First-principles data

| crystal | case | method | remark | lowest-energy charge state with the Fermi level at the valence-band maximum of orthorhombic Hf0.5Zr0.5O2 [e] | most stable charge state for E_F at the conduction band minimum of orthorhombic Hf0.5Zr0.5O2 [e] |
|---|---|---|---|---|---|
| interstitial H near the orthorhombic Hf0.5Zr0.5O2(100)/amorphous Al2O3 interface | on the a-Al2O3 side, 5.4 Å from interface 2, bonds: 1 O at charge +1, 2 Al at charge -1 | HISS | one site in one model; shallow levels aren't counted; its depth differs with its charge | 1 | -1 |